Simulation summary

Mg4Pd5Ag (space group P4/mmm) was studied in r²SCAN, where its average Bader volume of Mg equals 5.5 Å3, its average Bader volume of Pd equals 23.8 Å3 and its average Bader volume of Ag equals 16.6 Å3. Within r²SCAN, FeNi3Ge (space group C2/c) is found to have an average Bader volume of Fe of 10.3 Å3, an average Bader volume of Ni of 11.1 Å3 and an average Bader volume of Ge of 13.2 Å3. Sr3GeI8 (space group C222) was studied in r2SCAN+rVV10, where its ⟨q_Bader⟩(Sr) equals 1.54 e, its ⟨q_Bader⟩(Ge) equals 0.78 e and its ⟨q_Bader⟩(I) equals -0.67 e. Within r²SCAN, Ca8AuSn2 (space group C2/m) is found to have a N(EF) of 0.40 per eV per atom. MgIn3Ga3 (space group R-3) was studied in r²SCAN (remark: elastically unstable), where its mass per unit volume equals 6.32 g cm⁻³. Within r²SCAN, Y4SnGeN2 (space group P-6m2) is found to have a principal component of the electric field gradient at the nitrogen site of 0.12 ×10²¹ V/m², an asymmetry parameter of the electric field gradient at N of 0.00, a N quadrupolar coupling magnitude of 0.059 MHz and a frequency of the uppermost N NQR line of 0.044 MHz. SrYGa3O7 (space group Cmm2) was studied in HSE06, where its calculated smallest direct gap equals 4.99 eV and its calculated band gap including spin-orbit coupling equals 4.98 eV. Rb3LaAc2S6 (space group C2/m) was studied in r2SCAN+rVV10, where its formation energy per atom equals -2.18 eV per atom. TlLaOSe (space group C2/m) was studied in r2SCAN+rVV10, where its number of electrons in occupied 6s states per Tl atom equals 1.7, its band center ε_6s − E_VBM of occupied Tl states equals -4.96 eV, its number of electrons in occupied 6p states per Tl atom equals 1.0, its band center ε_6p − E_VBM of occupied Tl states equals -2.93 eV, its number of electrons in occupied 5d states per La atom equals 1.3 and its band center ε_5d − E_VBM of occupied La states equals -3.16 eV. Within r²SCAN, Co13Zn3 (space group Amm2) is found to have a ρλ product along the least favorable axis of 13.1 ×10⁻¹⁶ Ω m² and a current spin polarization of 86 %. BaYCuTeSe2 (space group Cmcm) was studied in HSE06, where its calculated bandgap energy equals 1.45 eV. BaCu2GeSe4 (space group I222) was studied in r2SCAN+rVV10, where its number of electrons in occupied 4p states per Ge atom equals 2.3, its number of electrons in occupied 4p states per Se atom equals 4.8 and its band center ε_4p − E_VBM of occupied Se states equals -3.56 eV. Within r2SCAN+rVV10, TlRhBr6 (space group C2/m) is found to have a nearest-neighbour bond length d(Rh–Br) of 2.49 Å and a nearest-neighbour bond length d(Tl–Br) of 2.79 Å. Within r2SCAN+rVV10, Ag3InCl7 (space group Cm) is found to have a principal component of the electric field gradient at the indium site of 8.55 ×10²¹ V/m², an asymmetry parameter of the electric field gradient at In of 0.17, an In quadrupolar coupling magnitude of 160 MHz and a frequency of the uppermost In NQR line of 26.5 MHz. Within r2SCAN+U, Mn5(SO4)(OH)8 (space group P-1) is found to have an electron effective mass mn* (density of states) of 0.47 mₑ, an effective DOS Nc (T = 300 K) of 8.2e+18 per cm³, a separation between the lowest conduction band and the next one of the same spin of 0.94 eV, a mh of 23 mₑ, a hole density-of-states effective mass of 9.2 mₑ and a hole effective density of states (Nv) at 300 K of 7e+20 per cm³. Sr2ZnGe3 (space group P63/mmc) was studied in r²SCAN, where its ωp equals 1.18 eV, its square root of the mean-square Fermi velocity equals 3.81 ×10⁵ m/s, its product of resistivity and mean free path equals 149 ×10⁻¹⁶ Ω m², its minimum plasma energy ħω_p equals 0.75 eV, its maximum plasma energy ħω_p equals 1.34 eV and its best-axis ρλ equals 119 ×10⁻¹⁶ Ω m². When Ga4SnS7 (Pc) is measured, the band gap is 3.1 eV (monoclinic). Within HSE06, Ga4SnS7 (space group Pc) is found to have a calculated bandgap energy of 3.24 eV. Within r²SCAN, GdCuGe (space group P63/mmc) is found to have a bulk elastic modulus of 94 GPa. C2O2Cl4 (space group P21/c) was studied in r2SCAN+rVV10 shifted to the HSE06 gap, where its long-wavelength refractive index equals 1.67, its ion-clamped dielectric constant equals 2.77, its real refractive index (589 nm) equals 1.68, its optical birefringence (λ → ∞) equals 0.085, its optical birefringence at 589 nm equals 0.089 and its Abbe no. equals 51. Within r2SCAN + spin-orbit coupling, Cr6GaAs (space group R-3) is found to have a magnetic anisotropy energy density of 0.56 MJ/m³ and a magneto-crystalline anisotropy energy E_MCA of 0.068 meV per magnetic atom. Within r²SCAN, Ca2Cu3Ga4Al (space group P-4m2) is found to have a λ at the reflectance dip of 410 nm and a dip reflectance of 43 %. Sc3ZnC (space group Pm-3m) was studied in r²SCAN, where its bulk elastic modulus equals 100 GPa. Within r²SCAN, Na3Tb2TmS6 (space group C2/m) is found to have a nearest-neighbour bond length d(Tm–S) of 2.71 Å, a nearest-neighbour bond length d(Tb–S) of 2.75 Å and a nearest-neighbour bond length d(Na–S) of 2.90 Å. La2C2Se (space group C2/c) was studied in r²SCAN, where its stiffness matrix element C11 equals 120 GPa, its stiffness matrix element C12 equals 59.6 GPa, its stiffness matrix element C13 equals 52.5 GPa, its stiffness matrix element C22 equals 101 GPa, its stiffness matrix element C23 equals 51.6 GPa and its stiffness matrix element C33 equals 119 GPa. Ca2RhPtP2 (space group Pmc21) was studied in r²SCAN, where its nearest-neighbour bond length d(Rh–P) equals 2.21 Å, its nearest-neighbour bond length d(Pt–P) equals 2.28 Å and its nearest-neighbour bond length d(Ca–P) equals 2.97 Å. Within r²SCAN, La2Co2Ni15 (space group R-3m) is found to have a principal component of the electric field gradient at the lanthanum site of 6.66 ×10²¹ V/m², an asymmetry parameter of the electric field gradient at La of 0.00, a La quadrupolar coupling magnitude of 33.2 MHz, a frequency of the uppermost La NQR line of 7.11 MHz, a principal component of the electric field gradient at the cobalt site of -0.24 ×10²¹ V/m² and an asymmetry parameter of the electric field gradient at Co of 0.00. TaP2 (space group C2/m) was studied in r²SCAN, where its stiffness matrix element C46 equals 24.2 GPa. Within r2SCAN+rVV10, Ba2IrNSe (space group P4/mmm) is found to have a luminous transmittance of a 10 nm thick film of 67 %, a width of the hyperbolic region of 2.10 eV and an average interband dielectric loss factor ε″ over the 800–2500 nm band of 0.74. Within r²SCAN, Sc8RuGa2 (space group C2/m) is found to have a ⟨q_Bader⟩(Sc) of 1.18 e, a ⟨q_Bader⟩(Ru) of -4.02 e and a ⟨q_Bader⟩(Ga) of -2.71 e. Within r²SCAN, Na2YPaS4 (space group P2/m) is found to have an Y 4d PDOS at EF (states/eV/Y atom) of 0.16, a Pa 6d PDOS at EF (states/eV/Pa atom) of 0.35, a Pa 5f PDOS at EF (states/eV/Pa atom) of 0.94 and a S 3p PDOS at EF (states/eV/S atom) of 0.023. Within r2SCAN shifted to the HSE06 gap, ZnTiAs2O6 (space group Cm) is found to have a refractive index at 589 nm nearly normal to the ab plane of 1.97, a RI at 589 nm (vibration direction 9° from a) of 2.10 and a refractive index nb at 589 nm of 2.15. Zr3NiGa3 (space group C2/m) was studied in r²SCAN, where its ⟨q_Bader⟩(Zr) equals 1.42 e, its ⟨q_Bader⟩(Ni) equals -0.96 e and its ⟨q_Bader⟩(Ga) equals -1.10 e.